DFT results

N2S3Cl2 (P21), sheet, 3 layers / HSE03 (remark: doubtful) / hole conductivity effective mass (directional harmonic mean) 2.009 m₀
hexagonal ordered Ba0.5Sr0.5NiO3 (P-6m2, #187) / PBEsol+U / hole conductivity effective mass (directional harmonic mean) 3.050 m₀
NaLiTaNbTe4 (C2/m) / PBEsol / hole conductivity effective mass (directional harmonic mean) 0.938 m₀ / energy relative to the composition-weighted average of NaLiNb2Te4 and NaLiTa2Te4 in their P-3m1 forms -1.051 meV atom⁻¹
tetragonal SnAg2BeTe4 (I-4, #82) / PBEsol / hole conductivity effective mass (directional harmonic mean) 0.246 m₀
rhombohedral RhCsSe2 (R3m, #160) / r2SCAN / hole conductivity effective mass (directional harmonic mean) 1.196 m₀
orthorhombic BiCaO2I (Cmcm, #63) / LDA / hole conductivity effective mass (directional harmonic mean) 0.775 m₀
orthorhombic Bi4O4TeS (Cmmm, #65) / r2SCAN / hole conductivity effective mass (directional harmonic mean) 0.495 m₀ / energy relative to the composition-weighted average of Bi2O2S and Bi2O2Te in their Pnnm forms 22.20 meV atom⁻¹
Te2Se (P63mc), sheet, 1 layer / LDA / hole conductivity effective mass (directional harmonic mean) 0.727 m₀
Bi3GaS3Te2Se (Pm) / rev-vdW-DF2 (remark: doubtful) / hole conductivity effective mass (directional harmonic mean) 0.823 m₀
tetragonal Ag3LiCl4 (I-42m, #121) / HSE06 / hole conductivity effective mass (directional harmonic mean) 1.284 m₀ / median optical excitation energy 10.31 eV
monoclinic Al3Au3SeS5 (Cm, #8) / r2SCAN+SOC (remark: doubtful) / hole conductivity effective mass (directional harmonic mean) 0.638 m₀
Cs3TlK4S4 (Pm) / TASK (remark: doubtful) / hole conductivity effective mass (directional harmonic mean) 6.387 m₀
orthorhombic ZrCaO3 (Cmcm, #63) / r2SCAN+D3(BJ) / hole conductivity effective mass (directional harmonic mean) 0.990 m₀
monoclinic InZn2NaS4 (Cm, #8) / PBEsol (remark: doubtful) / hole conductivity effective mass (directional harmonic mean) 1.128 m₀
monoclinic MoWSnS6 (Cm, #8), isolated sheet, layer number N = 1 / r2SCAN+D3(BJ) (remark: doubtful) / hole conductivity effective mass (directional harmonic mean) 0.493 m₀
rhombohedral LaCsTe2 (R-3m, #166) / PBEsol / hole conductivity effective mass (directional harmonic mean) 0.473 m₀ / G_Hill 14.36 GPa / Hill Young's modulus E_H 36.53 GPa / C11 45.80 GPa / C12 14.09 GPa
Mo4S5Se2Te (Pm) / rVV10 / hole conductivity effective mass (directional harmonic mean) 0.919 m₀ / G_Hill 30.07 GPa / Hill Young's modulus E_H 75.23 GPa / isotropic Poisson ratio (VRH) 0.251
LiNbO3-type ZnSnO3 (R3c) / r2SCAN / hole conductivity effective mass (directional harmonic mean) 2.287 m₀
triclinic ordered PbSn2ZnSe0.5S3.5 (P1, #1) / BEEF-vdW / hole conductivity effective mass (directional harmonic mean) 0.407 m₀
Cd5ZnS2Se4 (P31m) / r2SCAN / hole conductivity effective mass (directional harmonic mean) 0.323 m₀
SnPt2Se6 (P-31m) / MVS / hole conductivity effective mass (directional harmonic mean) 0.700 m₀
monoclinic Y4N2STe2 (C2/m, #12) / AK13 / hole conductivity effective mass (directional harmonic mean) 0.482 m₀
triclinic C3NH5Br (P-1, #2) / r2SCAN+D3(BJ) (remark: doubtful) / hole conductivity effective mass (directional harmonic mean) 2.669 m₀
triclinic ordered Sn0.5Si0.25Ge0.25SSe (P1, #1) / r2SCAN+D3(BJ) (remark: doubtful) / hole conductivity effective mass (directional harmonic mean) 0.569 m₀
tetragonal ordered Cd0.5Zn0.5SiAs2 (I-4, #82) / HSEsol / hole conductivity effective mass (directional harmonic mean) 0.229 m₀
SrCaGe4O10 (P1) / TASK (remark: doubtful) / hole conductivity effective mass (directional harmonic mean) 2.792 m₀
rhombohedral SbP (R3m, #160), isolated sheet, layer number N = 1 / rVV10 / hole conductivity effective mass (directional harmonic mean) 0.177 m₀
monoclinic Sc2LuRb3Po6 (C2/m, #12) / PBEsol (remark: doubtful: it relaxed to a cell whose proportions differ from the given one's by over 8%) / hole conductivity effective mass (directional harmonic mean) 0.188 m₀ / G_Hill 16.27 GPa / Hill Young's modulus E_H 40.90 GPa / highest Γ-point phonon frequency of the simulation cell 199.5 cm-1 / energy relative to the composition-weighted average of RbScPo2 and RbLuPo2 in their R-3m forms 1.576 meV atom⁻¹ / isotropic Poisson ratio (VRH) 0.257
trigonal ZnPbSeTe (P3m1, #156) / SOGGA / hole conductivity effective mass (directional harmonic mean) 0.406 m₀
monoclinic ordered Ag2Sn0.5Si0.5STe2 (Cm, #8) / r2SCAN+D3(BJ) / hole conductivity effective mass (directional harmonic mean) 0.796 m₀ / median optical excitation energy 3.490 eV
orthorhombic PdNaKS2 (Cmc21, #36) / r2SCAN (remark: doubtful) / hole conductivity effective mass (directional harmonic mean) 2.314 m₀
triclinic BeMgGe2P3Sb (P1, #1) / PBEsol / hole conductivity effective mass (directional harmonic mean) 0.248 m₀ / G_Hill 36.58 GPa / Hill Young's modulus E_H 93.12 GPa / highest Γ-point phonon frequency of the simulation cell 535.4 cm-1 / energy relative to the composition-weighted average of Be2Ge2P3Sb and Mg2Ge2P3Sb in their C2 forms 38.48 meV atom⁻¹ / isotropic Poisson ratio (VRH) 0.273